According to r²SCAN with HSE06 band edges, Mo on Zr's site in ZrO2 in P42/nmc has a ZPL position for hole capture by a center of charge +1 of 2.89 eV, a lattice relaxation energy for hole capture by the +1 charge state of 0.96 eV, an average phonon energy for hole capture in charge state +1 of 73 meV, a classical NMP hole-capture barrier (initial charge state +1) of 0.97 eV, an emission peak energy for radiative hole capture in charge state +1 of 1.93 eV and a free-to-bound emission linewidth at room temperature (hole capture in charge state +1) of 0.66 eV. At the HSE06 hybrid DFT level, a Ti-for-Si substitution adjacent to a C-for-N substitution in β-Si3N4 in P6_3/m (remark: shallow levels aren't counted) shows a maximum stable defect charge q of 1 e and a lowest stable charge state of -2 e. At the r²SCAN with HSE06 band edges level, a vacant O site in NaPO3 in P-1 (2i site at (0.13, 0.73, 0.51), under the growth conditions most favorable for the defect) (remark: further charges may be stable) shows an E_f(q = +2, EF = E_VBM) of -4.15 eV, an E_f(q = +1, EF = E_VBM) of -0.88 eV and an E_f(q = 0, EF = E_VBM) of 1.09 eV. According to r²SCAN with HSE06 band edges, a C-for-N substitution in La5O2NS4 in C2/m (remark: further charges may be stable) has a free-to-bound emission linewidth at room temperature (hole capture in charge state -1) of 0.42 eV. At the r²SCAN with HSE06 band edges level, Pr on Bi's site in Bi2Pt2O7 in Fd-3m (in equilibrium with the phases into which the crystal would decompose) shows an E_f(q = 0, EF = E_VBM) of 0.01 eV. At the r²SCAN with HSE06 band edges level, a Mg-for-Cu substitution in InHg2CuS4 in Pmn2_1 (at the allowed chemical potentials that minimize its formation energy) shows an E_f(q = +1, EF = E_VBM) of -0.52 eV and an E_f(q = 0, EF = E_VBM) of 0.20 eV. At the r²SCAN+U level, Cr7P6O24 (010) in P-1 (O (out of CrO3) termination above CrO2 (out of CrO3) and P) shows a surface energy γ of 0.93 J/m². At the HSE06 hybrid DFT level, Co2K6O7 (10-2) in P2_1/c (O termination above K, from the bulk band edges) shows an electron affinity χ of 1.43 eV.